formula & case & functional & remark & ΔE_sub [eV] \\
\hline
L12 FePd₃ & rhenium substitutional on palladium (Re_{Pd}), on 1 of 24 sublattice sites & PBEsol & doubtful & 1.00 \\